O-precovered Ru(0001) (0.25 ML, hcp sites, 2×2), C atom (bonded to 3 H and N) of intact adsorbed MeNH2, areal coverage of 0.99 per square nanometer; PBEsol ΔSCF on r²SCAN+rVV10 geometries (remark: its lab check passed, but had no case like this); C 1s BE (vs. E_F, one-point calibration to experiment): 285.55 eV
hydroxylated α-Al2O3(0001), with 15.3 bridging OH per nm², C atom (bonded to 3 H and N; one of 6 alike) of intact adsorbed In(NMe2)3, coverage 0.73 per nm²; HSE06 ΔSCF on r²SCAN+rVV10 geometries (remark: its lab check passed, but had no case like this); C 1s binding energy (referenced to the vacuum level of the adsorbate-free surface, calibrated to one measured line): 289.98 eV